Computed values

DFT-HSE06 run on K4Mg4As2BiSb (space group I4mm) finished: VRH shear modulus G = 17.17 GPa, Hill-averaged Young's modulus = 42.03 GPa, ΔE_mix vs. P4mm K2Mg2AsBi and P4mm K2Mg2AsSb = 0.442 meV/atom, ν (Hill average) = 0.224, v_L (polycrystal) = 3.765 km s⁻¹, transverse elastic wave velocity in the polycrystal = 2.247 km s⁻¹
MACE-MPA-0 (machine-learned potential) run on Zn6SSe2Te3 (space group P3m1, No. 156) finished: VRH shear modulus G = 21.20 GPa, Hill-averaged Young's modulus = 55.37 GPa, single-crystal elastic constant C11 = 81.02 GPa, single-crystal elastic constant C12 = 33.77 GPa, single-crystal elastic constant C13 = 26.53 GPa, single-crystal elastic constant C33 = 92.88 GPa
PET-OMat-S (machine-learned potential) run on ordered PdGeSe0.5S0.5 (space group P2_1, No. 4) finished: VRH shear modulus G = 46.75 GPa, Hill-averaged Young's modulus = 121.4 GPa, highest Gamma-point phonon wavenumber of the calculated cell = 302.2 cm⁻¹, ΔE_mix vs. Pca21 PdGeS and Pca21 PdGeSe = 8.049 meV/atom, ν (Hill average) = 0.298, v_L (polycrystal) = 4.802 km s⁻¹
MACE-MPA-0 (machine-learned potential) run on ordered Bi3CuSi0.5Ge0.5Se7 (space group P3, No. 143) finished: VRH shear modulus G = 10.76 GPa, Hill-averaged Young's modulus = 27.67 GPa, highest Gamma-point phonon wavenumber of the calculated cell = 399.0 cm⁻¹, ΔE_mix vs. P63 Bi3CuSiSe7 and P63 Bi3CuGeSe7 = -0.088 meV/atom, ν (Hill average) = 0.285, v_L (polycrystal) = 2.351 km s⁻¹
SevenNet-0 (machine-learned potential) run on Sr2Au2Al (space group Fdd2) finished: VRH shear modulus G = 13.99 GPa, Hill-averaged Young's modulus = 37.45 GPa, ν (Hill average) = 0.339, v_L (polycrystal) = 2.799 km s⁻¹, transverse elastic wave velocity in the polycrystal = 1.382 km s⁻¹, Debye characteristic temperature from elastic data = 153.9 K
MACE-MPA-0+D3(BJ) (machine-learned potential) run on SnGe2SiTe5S3 (space group P1) finished: VRH shear modulus G = 12.15 GPa, Hill-averaged Young's modulus = 31.77 GPa, highest Gamma-point phonon wavenumber of the calculated cell = 447.4 cm⁻¹, ΔE_mix vs. P-4 SnGe2SiTe8 and P-4 SnGe2SiS8 = 8.790 meV/atom, ν (Hill average) = 0.308, v_L (polycrystal) = 3.008 km s⁻¹
SevenNet-0+D3(BJ) (machine-learned potential) run on Ga2SSeTe (space group Cm, No. 8) finished: VRH shear modulus G = 16.27 GPa, Hill-averaged Young's modulus = 43.10 GPa, ν (Hill average) = 0.324, v_L (polycrystal) = 3.514 km s⁻¹, transverse elastic wave velocity in the polycrystal = 1.793 km s⁻¹, Debye characteristic temperature from elastic data = 205.1 K
MACE-MPA-0 (machine-learned potential) run on Ru-Cu-Pt-Al compound Ru2Cu7PtAl4 (space group Amm2, No. 38) finished: VRH shear modulus G = 23.70 GPa, Hill-averaged Young's modulus = 67.24 GPa, highest Gamma-point phonon wavenumber of the calculated cell = 340.8 cm⁻¹, ΔE_mix vs. I4mm RuCu4Al2 and I4mm RuPt4Al2 = -56.12 meV/atom, ν (Hill average) = 0.419, v_L (polycrystal) = 4.492 km s⁻¹
PET-OMAD-S+D3(BJ) (machine-learned potential) run on Sc2Se3 (scandium(III) selenide) (space group P-3m1, No. 164) finished: VRH shear modulus G = 21.92 GPa, Hill-averaged Young's modulus = 57.04 GPa, single-crystal elastic constant C11 = 103.4 GPa, single-crystal elastic constant C12 = 25.80 GPa, single-crystal elastic constant C13 = 24.55 GPa, single-crystal elastic constant C33 = 77.98 GPa
MACE-MPA-0 (machine-learned potential) run on ordered Ba0.5Sr1.5CuSi2O7 (space group Cm, No. 8) finished: VRH shear modulus G = 36.88 GPa, Hill-averaged Young's modulus = 96.43 GPa, highest Gamma-point phonon wavenumber of the calculated cell = 944.2 cm⁻¹, ΔE_mix vs. P-421m Ba2CuSi2O7 and P-421m Sr2CuSi2O7 = -0.479 meV/atom, ν (Hill average) = 0.307, v_L (polycrystal) = 5.718 km s⁻¹
DFT-PBEsol run on Ca3Au3PSb2 (space group P-62m, No. 189) finished: VRH shear modulus G = 30.89 GPa, Hill-averaged Young's modulus = 81.14 GPa, single-crystal elastic constant C11 = 120.2 GPa, single-crystal elastic constant C12 = 58.76 GPa, single-crystal elastic constant C13 = 49.49 GPa, single-crystal elastic constant C33 = 100.6 GPa
PET-OMat-S (machine-learned potential) run on lanthanum bismuth sulfide La2BiS (space group R-3m, No. 166) finished: VRH shear modulus G = 31.31 GPa, Hill-averaged Young's modulus = 80.02 GPa, single-crystal elastic constant C11 = 98.86 GPa, single-crystal elastic constant C12 = 34.03 GPa, single-crystal elastic constant C13 = 46.96 GPa, single-crystal elastic constant C33 = 86.51 GPa
PET-OMat-S (machine-learned potential) run on Mn3Fe6CoNi5 (space group Cm) finished: VRH shear modulus G = 92.77 GPa, Hill-averaged Young's modulus = 211.8 GPa, highest Gamma-point phonon wavenumber of the calculated cell = 287.8 cm⁻¹, ΔE_mix vs. R-3m MnFe2Co2 and R-3m MnFe2Ni2 = -0.145 meV/atom, ν (Hill average) = 0.141, v_L (polycrystal) = 5.049 km s⁻¹
DFT-PBEsol run on Sn6S2SeTe3 (space group C2/m, No. 12) finished: VRH shear modulus G = 30.71 GPa, Hill-averaged Young's modulus = 77.18 GPa, ν (Hill average) = 0.257, v_L (polycrystal) = 3.885 km s⁻¹, transverse elastic wave velocity in the polycrystal = 2.223 km s⁻¹, Debye characteristic temperature from elastic data = 243.4 K
PET-OMat-S (machine-learned potential) run on ordered UMo0.5W0.5B4 (space group Amm2, No. 38) finished: VRH shear modulus G = 190.5 GPa, Hill-averaged Young's modulus = 453.6 GPa, highest Gamma-point phonon wavenumber of the calculated cell = 896.9 cm⁻¹, ΔE_mix vs. Cmmm UMoB4 and Cmmm UWB4 = 0.263 meV/atom, ν (Hill average) = 0.191, v_L (polycrystal) = 6.681 km s⁻¹
DFT-r2SCAN run on CsRbNa2Cu2P2 (space group Pm) finished: VRH shear modulus G = 10.52 GPa, Hill-averaged Young's modulus = 27.04 GPa, ΔE_mix vs. P21/m CsNaCuP and P21/m RbNaCuP = 5.013 meV/atom, ν (Hill average) = 0.285, v_L (polycrystal) = 3.193 km s⁻¹, transverse elastic wave velocity in the polycrystal = 1.752 km s⁻¹
SevenNet-l3i5 (machine-learned potential) run on strontium bismuth zirconium oxide SrBi2ZrO6 (space group R3, No. 146) (remark: doubtful: the cell is unstable against strain in DFT) finished: VRH shear modulus G = 19.59 GPa, Hill-averaged Young's modulus = 54.21 GPa, single-crystal elastic constant C11 = 128.4 GPa, single-crystal elastic constant C12 = 99.20 GPa, single-crystal elastic constant C13 = 45.45 GPa, single-crystal elastic constant C33 = 95.45 GPa
PET-OMAD-S (machine-learned potential) run on beta-Mn-type Pd3Ag2S finished: VRH shear modulus G = 31.11 GPa, Hill-averaged Young's modulus = 86.41 GPa, single-crystal elastic constant C11 = 155.6 GPa, single-crystal elastic constant C12 = 116.2 GPa, single-crystal elastic constant C44 = 42.30 GPa, ν (Hill average) = 0.389
SevenNet-l3i5 (machine-learned potential) run on HfV2B6 (space group P6/mmm) finished: VRH shear modulus G = 147.4 GPa, Hill-averaged Young's modulus = 375.6 GPa, single-crystal elastic constant C11 = 544.4 GPa, single-crystal elastic constant C12 = 205.9 GPa, single-crystal elastic constant C13 = 151.8 GPa, single-crystal elastic constant C33 = 417.9 GPa
SevenNet-0 (machine-learned potential) run on V7Rh (space group I4/mmm) finished: VRH shear modulus G = 23.86 GPa, Hill-averaged Young's modulus = 68.84 GPa, single-crystal elastic constant C11 = 225.9 GPa, single-crystal elastic constant C12 = 206.2 GPa, single-crystal elastic constant C13 = 171.8 GPa, single-crystal elastic constant C33 = 245.5 GPa
SevenNet-0+D3(BJ) (machine-learned potential) run on cesium nickel sulfide Cs2Ni3S4 (space group Fmmm, No. 69) finished: VRH shear modulus G = 7.50 GPa, Hill-averaged Young's modulus = 20.50 GPa, ν (Hill average) = 0.366, v_L (polycrystal) = 2.799 km s⁻¹, transverse elastic wave velocity in the polycrystal = 1.285 km s⁻¹, Debye characteristic temperature from elastic data = 151.3 K
EAM (force field) run on Ta2W9Mo (space group P-3m1) finished: VRH shear modulus G = 136.8 GPa, Hill-averaged Young's modulus = 353.8 GPa, single-crystal elastic constant C11 = 469.4 GPa, single-crystal elastic constant C12 = 194.4 GPa, single-crystal elastic constant C13 = 189.3 GPa, single-crystal elastic constant C33 = 475.1 GPa
SevenNet-l3i5 (machine-learned potential) run on NiPtO3 (space group R-3) (remark: not the ground state) finished: VRH shear modulus G = 54.86 GPa, Hill-averaged Young's modulus = 147.3 GPa, single-crystal elastic constant C11 = 263.8 GPa, single-crystal elastic constant C12 = 132.8 GPa, single-crystal elastic constant C13 = 112.8 GPa, single-crystal elastic constant C33 = 187.7 GPa
SevenNet-l3i5+D3(BJ) (machine-learned potential) run on Ba2LuInO5 (space group Cm) finished: VRH shear modulus G = 37.20 GPa, Hill-averaged Young's modulus = 95.70 GPa, highest Gamma-point phonon wavenumber of the calculated cell = 583.6 cm⁻¹, ΔE_mix vs. C2/m Ba2Lu2O5 and C2/m Ba2In2O5 = -3.730 meV/atom, ν (Hill average) = 0.286, v_L (polycrystal) = 4.290 km s⁻¹